Computed values

Compound  Space group  Case  Functional  Remark  Result
In3GaAs3Sb  P1  Al_Ga, 1 in 4  r2SCAN meta-GGA  -  lattice parameter along the a axis 4.312 Å; lattice constant b 7.489 Å; c lattice constant 7.517 Å; average of the 4 shortest interatomic distances from the doping site 2.564 Å; relative change in volume per atom -0.026 %
CaZrTeO6  P312  N substituting for O, 1 in 18  r2SCAN+D3(BJ)-ATM  -  substitution energy 5.0 eV
Ti2B  C2/m  -  SevenNet-l3i5 (machine-learned potential)  -  shear modulus (VRH average) 66.69 GPa; Hill-averaged Young's modulus 174.0 GPa; VRH Poisson's ratio 0.305; polycrystalline longitudinal sound velocity 7.244 km s⁻¹; vt (polycrystal) 3.839 km s⁻¹; Debye temperature derived from elastic moduli 542.8 K
akimotoite (MgSiO3)  R-3  Pd substituting for Si, 1 in 14  DFT (PBEsol)  -  substitution energy 7.4 eV
ordered KTe0.5Se1.5  P2_1/c  (001)-oriented surface, 18.8 Å film  r2SCAN meta-GGA  -  calculated band-gap energy 2.1 eV
Sr3PdSn3Bi2  P-62m  (10-10)-oriented surface, 7.1 Å film  r2SCAN+SOC  doubtful: it includes the strain energy of another functional's geometry  surface energy per unit area 0.4 J/m²
YWN3  Ama2  (100)-oriented surface, 5.6 Å film  GW (G0W0@r2SCAN)  -  calculated band-gap energy 3.4 eV
Pd2NiAu  R-3m  (11-20) surface, 4.1 Å film  DFT (PBEsol)  -  calculated band-gap energy 0.0 eV
In4Ga4Se7Te  Pm  Pb_In (site 1 of 4), 1 in 8  rVV10  -  calculated energy gap between occupied and unoccupied states 0.000 eV
IrPd3  I4/mmm  (100)-oriented surface, 3.9 Å film  DFT (PBEsol)  -  average DOS within approximately ±0.2 eV of the Fermi level 2.097 states/eV per atom
Hf2TaSe6  -  V_Se^{×} in a sheet, 36-atom cell  r2SCAN+SOC  doubtful: the average over energy may be far from the value at the Fermi level itself, and can even change the other way  average DOS within approximately ±0.4 eV of the Fermi level 0.436 states/eV per atom
Pt3TeSSe4  P3  Pt_Se^{×} (site 2 of 2), 27-atom cell  rev-vdW-DF2  -  average DOS within approximately ±0.4 eV of the Fermi level 0.287 states/eV per atom
Ta2MnAu9  P4/mmm  -  PBEsol+DMFT  -  maximum long-time d-shell magnetic moment in the paramagnetic phase 3.836 μB; max. instantaneous d moment 3.890 μB
Ti3Cu2AgS8  R-3m  -  PET-MAD-S 1.6 (machine-learned potential)  -  ΔHf -1.1 eV atom⁻¹
lanthanum diselenide  P2_1/c  (001)-oriented surface, 8.4 Å film  DFT-LDA  -  CBM depth below vacuum 3.9 eV
fergusonite LuNbO4  C2/c  (110) surface, 4.7 Å film  DFT (PBEsol)  -  ionization energy 6.6 eV
TiRh3  Pm-3m  Zn_Rh, 1 in 24  r2SCAN meta-GGA  -  substitution energy -0.1 eV
Hf5Ge3  P63/mcm  W substituting for Hf (8-fold site), 1 in 20  optB88-vdW  doubtful: it includes the strain energy of another functional's geometry  substitution energy 1.1 eV
MgSc2B6  -  (10-10)-oriented slab, about 14 Å thick ({11-20} on the underlying hexagonal axes), with Y for the outermost Sc  vdW-DF2  -  average DOS within approximately ±0.2 eV of the Fermi level 0.246 states/eV per atom
AgCu2PS4  Pmn2_1  Pt_Cu, 1 in 8  r2SCAN meta-GGA  -  total magnetic moment per cell 1 μB; maximum spin magnetic moment on a single atom 0.350 μB
Ti3AsSe3  P6_3/m  -  DFT (PBEsol)  -  second-order elastic constant C33 134.5 GPa; second-order elastic constant C44 58.76 GPa; VRH Poisson's ratio 0.235; polycrystalline longitudinal sound velocity 4.922 km s⁻¹; vt (polycrystal) 2.898 km s⁻¹; Debye temperature derived from elastic moduli 346.9 K
RbAlS2  Ama2  -  HSE06 hybrid DFT  -  calculated widest gap in the density of states around EF 4.180 eV; calculated energy gap between occupied and unoccupied states 4.180 eV
GaSnBi  I4mm  -  DFT (PBEsol)  -  ΔHf 0.0 eV atom⁻¹
ordered Ba0.5Ca0.5  P4/nmm  -  HSE12s  -  average DOS within approximately ±0.2 eV of the Fermi level 0.861 states/eV per atom; Fermi velocity averaged over the Fermi surface 2.637 10⁵ m/s